Simulation summary

At the r2SCAN+rVV10 level, the band of the O-H stretch of hydrogen-bonded OH bonded to Si (one mode per cell) at the reacting site before the step O-Ru(C5H5)* + HCOOH → O-Ru(O2CH)* + CpH (earlier: RuCp2 binds at O-H and loses Cp as CpH) on α-cristobalite SiO2(101) slab bearing 4.9 single silanols (≡Si-OH) per square nanometer of surface (slab model with a cell area of 1.6 nm²) shows a mean internuclear distance r of the bonds taking part in the stretch of 0.977 Å, a longitudinal interatomic force constant (Cartesian IFC) of the bond of 43.5 eV/Å² and a H-bond length d(H···O) of 2.10 Å.